DFT results

1. dimerized Si(100) (2×1) with a monolayer of F, one on each dimer atom, intact adsorbed ZrCl4, adsorbate coverage of 0.85 per nm²: r2SCAN on r2SCAN+rVV10 geometries (remark: at best metastable, as a reacted form is lower) change in the vacuum energy level from the adsorbate-free to the adsorbate-covered surface 0.02 eV
2. amorphous SiO<sub>2</sub> surface with OH at an areal density of 4.1 nm⁻², adsorbed product of the step O-H* + O-Ta(NMe2)4* → (O)2Ta(NMe2)3* + HNMe2 (earlier: Ta(NMe2)5 binds at O-H and loses NMe2 as HNMe2), adsorbate coverage of 0.69 per nm²: r2SCAN on r2SCAN+rVV10 geometries (remark: one small patch, and a learned potential made the glass; the surface is metastable, as it has a lower form; the product may have lower forms) change in the vacuum energy level from the adsorbate-free to the adsorbate-covered surface -0.60 eV
3. OH-terminated anatase TiO<sub>2</sub>(001) (4.7 terminal OH nm⁻²), reacted butanal (turned into C4H9O2 (with OH from the slab, on Ti)), adsorbate coverage of 0.78 per nm²: r2SCAN on r2SCAN+rVV10 geometries (remark: the real surface's full reconstruction is left out; other products may be lower) change in the vacuum energy level from the adsorbate-free to the adsorbate-covered surface -0.25 eV